1. Pt5CdAs [P4/mmm]: r²SCAN+rVV10, for the best-conducting or the mean polarisation lowest plasmon resonance energy (max-conductivity or avg. polarization) 20.65 eV
2. CaCdIn6 [Fm-3m], wavelength: 633, thickness: 10: GGA-PBEsol chroma C* 4, solar absorptivity of a planar surface 13 %, visible light transmittance of a film 10 nm thick 21 %, width of the energy window where the principal components of Re ε differ in sign 0.00 eV, absolute reflectance anisotropy between polarizations at 633 nm 0 points, average 400–700 nm optical absorption per particle volume for a small spherical nanoparticle in water 7.3 μm² per μm³
3. GeO(SO4) [C2/c]: r²SCAN+D4 min. optical phonon freq. 69 cm^-1, maximum phonon frequency ω_max at Γ (with NAC) 1252 cm^-1, total width Δω of the hyperbolic spectral ranges 411 cm^-1, wavenumber of the lowest infrared-active vibration 135 cm^-1
4. Ni3Zn5 [Cmmm]: r²SCAN average volume per atom 12.1 Å3/atom
5. germanium dichloride (GeCl2) [P41212]: rev-vdW-DF2 magnetic moment 0.00 Bohr magnetons per atom
6. Li2SnTe2 [P-3m1]: HSE calculated E_gap 1.15 eV
7. ThZnAsN [R-3m]: r²SCAN calculated density 8.37 g/cm^3, energy above the lowest-energy combination of other phases -163 meV atom⁻¹, E_coh 5.08 eV atom⁻¹
8. BiMnTe2I [P3m1]: r²SCAN+rVV10 average volume per atom 32.8 Å3/atom